formula; space group; system; method; remark; result
In3As2Sb; P-3m1; neutral Sb interstitial, 24-atom cell, from the pure elements; PBEsol; -; formation energy 1.4 eV
ZnCdV2O7; C2; -; PET-OMAD-S (machine-learned potential); -; "shear modulus (Hill average) 23.71 GPa; Young's modulus (Hill average) 65.89 GPa; highest zone-centre vibration of the computed cell 897.1 cm⁻¹; Poisson's ratio (Hill average) 0.389; longitudinal speed of sound in a polycrystal 5.347 km/s; transverse speed of sound in a polycrystal 2.276 km/s"
cubic indium mononitride; -; substitutional Nb on the In site, substitution level 1/16; r2SCAN; doubtful: the moment doesn't fit the electron count, so bands are partly filled on this k-mesh; "net spin moment of the cell 0.562 μB; largest spin moment on one atom 0.043 μB"
rhombohedral ordered ZnS₀.₂Se₀.₆Te₀.₂; R3m, #160; substitutional As on the S site, substitution level 1/4; PET-OMat-S (machine-learned potential); -; substitution energy 1.5 eV
hexagonal Ti₃AlN₂; P6₃/mmc, #194; -; r2SCAN; -; density of states within about 0.4 eV of the Fermi level 0.444 states/eV per atom
hexagonal CoNiCu₂; P6̄m2, #187; -; MACE-MPA-0 (machine-learned potential); -; formation energy 0.1 eV per atom
KLi2SbSe4; I-42m; -; PBEsol; doubtful; "mean electronic relative permittivity 5.802; long-wavelength refractive index (mean over directions) 2.409"
(010) orthorhombic Ti₂Ta₂Zn surface; Fmmm, #69; 6.5 Å thick film; r2SCAN; -; work function 4.5 eV
tetragonal BaAu₃Ge; I4mm, #107; -; r2SCAN; -; formation energy -0.6 eV per atom
(112̄0) rhombohedral ordered Ta₀.₅Nb₀.₅C surface; R3m, #160; 9.3 Å thick film; r2SCAN+SOC; -; calculated band gap 0.0 eV
(110) tetragonal Mo₈Cr surface; I4/mmm, #139; 13.1 Å thick film; HSE06; -; density of states within about 0.2 eV of the Fermi level 0.543 states/eV per atom
(010) monoclinic Ga₂Ge₂O₇ surface; P2₁/c, #14; 14.6 Å thick film; MACE-MPA-0 (machine-learned potential); -; surface energy 0.8 J/m²
orthorhombic TaMoB; Cmcm, #63; -; HSE06; -; calculated band gap 0.0 eV
tetragonal Ca₂Cu₆P₅; I4/mmm, #139; neutral P vacancy (site 1 of 3), 26-atom cell, chemical potentials of the pure elements; PET-MAD-S 1.6 (machine-learned potential); -; formation energy 1.6 eV
(101̄0) hexagonal Zr₆AlAs₂ surface; P6̄2m, #189; 6.3 Å thick film; PBEsol; -; surface energy 1.8 J/m²
BaSr₈Ca₄; -; (100) surface slab, with a thickness of about 7 Å, orientation given in the ordered crystal's own axes; PBEsol; -; work function 2.6 eV
(010) monoclinic ordered PbS₀.₂₅Se₀.₂₅Te₀.₅ surface; Cm, #8; 4.4 Å thick film; sX-LDA; -; calculated band gap 1.5 eV
monoclinic MnCo₂CuN; P2/m, #10; substitutional Cd on the Cu site, substitution level 1/6; PBEsol; -; "density of states within about 0.4 eV of the Fermi level 0.926 states/eV per atom; spin polarisation near the Fermi level -22.81 %; net spin moment of the cell 24.85 μB; largest spin moment on one atom 2.236 μB"
cubic Ni₃PtCu₁₂; Im3̄m, #229; -; LDA; doubtful: it includes the strain energy of another functional's geometry; formation energy 0.0 eV per atom
Na2MnTeO6; R3; V substituting for Mn, 1 in 4; EV93; -; "calculated widest gap near the Fermi level 1.353 eV; calculated gap between filled and empty levels 0.448 eV"
monoclinic GaSi₃C₃N; Pm, #6; substitutional Sb on the C site (site 2 of 3), substitution level 1/12; r2SCAN; -; "lattice constant a 5.213 Å; lattice constant b 3.169 Å; lattice constant c 5.458 Å; mean distance from the doped site to its 4 nearest neighbours 2.364 Å; change in volume per atom 7.155 %"
(110) tetragonal Ti₃WCo₂ surface; P4/mmm, #123; 8.6 Å thick film; r2SCAN; -; work function 4.4 eV
3R-moly disulfide; R3m, #160; substitutional As on the Mo site, substitution level 1/16; MS1; doubtful: it includes the strain energy of another functional's geometry; substitution energy 5.4 eV
(100) monoclinic AgIn surface; P2₁/m, #11; 6.5 Å thick film; PET-OMAD-S (machine-learned potential); -; surface energy 0.6 J/m²
(001) orthorhombic CoPt₅Ni₆ surface; Immm, #71; 16.8 Å thick film; PBEsol; -; "density of states within about 0.2 eV of the Fermi level 1.400 states/eV per atom; spin polarisation near the Fermi level -55.02 %; largest spin moment on one atom 1.966 μB"
orthorhombic MgVO₃; Cmcm, #63; -; DD-r2SCANH; -; "calculated gap between filled and empty levels 5.560 eV; largest spin moment on one atom 0.814 μB"
monoclinic InAl₄GaSe₅S; Cm, #8; -; rev-vdW-DF2; -; formation energy -0.7 eV per atom
tetragonal ZnHfN₂; I4̄2d, #122; neutral N vacancy, 32-atom cell, chemical potentials of the pure elements; r2SCAN; -; formation energy 3.9 eV
tetragonal FeAlGe; P4/nmm, #129; substitutional Hg on the Al site, substitution level 1/8; PBEsol; -; "density of states within about 0.4 eV of the Fermi level 0.653 states/eV per atom; spin polarisation near the Fermi level -15.50 %; net spin moment of the cell 1.931 μB; largest spin moment on one atom 0.529 μB"
SrIrRhO6; P312; -; LDA; -; "density of states within about 0.4 eV of the Fermi level 0.812 states/eV per atom; largest spin moment on one atom 0.000 μB"
rosiaite-type calcium metaantimonate; -; -; HSE06; -; formation energy -2.0 eV per atom
Sr2MgS3; P-3m1; (10-10) surface, 10.5 Å film; HISS; -; calculated smallest direct gap 2.817 eV